First-principles data

With RPBE//rev-vdW-DF2, we obtain for the reaction CH2CHCC* → CHCHCC* + H* on Si/Ti-terminated C54-TiSi2(131) (axes a < b < c) an activation energy from the adsorbed reactant of 0.72 eV.
With rev-vdW-DF2, we obtain for the reaction Ru(CH3)Cp(CO)2* → Ru(cyclo[CCHCHCHCH])(CH3)(CO)2* + H* on Ru(0001) precovered with 1.9 (Cp) per nm² (simulation cell of 1.59 nm² in the surface plane) (remark: this method missed its lab check on clean surfaces' barriers) an activation energy from the adsorbed reactant of 0.29 eV and an apparent activation barrier, referenced to the gas-phase reactant of -2.57 eV.
With optB88-vdW//rev-vdW-DF2, we obtain for the dissociation of adsorbed CH3OH to adsorbed CH3 and OH on the Mo(110) surface with PF3 preadsorbed at a coverage of 3.6 nm⁻² (simulation cell of 1.12 nm² in the surface plane) (remark: the same calculation in rev-vdW-DF2 missed its lab check on clean surfaces' barriers) an activation energy from the adsorbed reactant of 1.10 eV, a reverse activation barrier from the separately adsorbed products of 2.88 eV and a transition-state destabilization relative to the clean surface, both energies referenced to the gas (positive = less stable) of -0.32 eV.
With optB88-vdW//rev-vdW-DF2, we obtain for the ring opening of adsorbed cyclo[C(CF3)CHC(CF3)OSiO] to SiOC(CF3)(CHC(CF3)(O))* on Ir(111) (remark: the same calculation in rev-vdW-DF2 missed its lab check) an activation energy from the adsorbed reactant of 0.60 eV.
Calculations on dissociation of adsorbed AlH2 into AlH* and H* on Al-terminated Ni2Al3(10-11) with rev-vdW-DF2 (remark: this method missed its lab check) yield an activation energy from the adsorbed reactant of 0.25 eV.
Calculations on cyclo[CH(SiCl3)CHCHCHCH]* splitting into cyclo[CH(SiCl2)CHCHCHCH]* and Cl* on Si-terminated HfSi(210) (lattice axes b < c < a) with r2SCAN+rVV10//rev-vdW-DF2 (remark: the same calculation in rev-vdW-DF2 missed its lab check) yield an activation energy from the adsorbed reactant of 0.44 eV and an apparent activation barrier, referenced to the gas-phase reactant of -0.77 eV.
Calculations on the reaction AlH3(N(CH3)3)* → AlH2(N(CH3)3)* + H* on Al/Cu-terminated θ-CuAl2(101) with RPBE//rev-vdW-DF2 (remark: a bond is so stretched that an adsorbate may be little more than its pieces; the path may not begin at the reactant's pose; it probably has a faster way to split) yield an activation energy from the adsorbed reactant of 0.21 eV.
Calculations on CCHCHCCHC* → CHCHCCHC* + C* on the Mo/Si-terminated (110) facet of tetragonal MoSi2 with optB88-vdW//rev-vdW-DF2 (remark: the same calculation in rev-vdW-DF2 missed its lab check; the barrier may be too low, as DFT didn't follow the whole path) yield an activation energy from the adsorbed reactant of 1.52 eV.